[r²SCAN] rhombohedral MnRuRhGa (space group R3m): V/N = 13.5 Å³ per atom
[MACE-MPA-0 (machine-learned potential)] Ag2CdSiSe3Te (space group Cm): lowest ω_opt(Γ) (< 0 if imaginary) = 30.89 1/cm
[GGA-PBEsol] CsAgGeF6 (space group P312): C33 = 24.52 GPa, C44 = 10.28 GPa, Hill-averaged Poisson ratio = 0.381, vL (polycrystal) = 2.887 km/s, S-wave velocity of the polycrystalline material = 1.268 km/s, Debye temperature from elastic wave velocities = 157.8 K
[PET-OMat-S (machine-learned potential)] orthorhombic CoPt₃Ni₂Si₃ (space group Imm2), uniaxial strain ∥ [001]: +1.5%: V/N = 13.7 Å³ per atom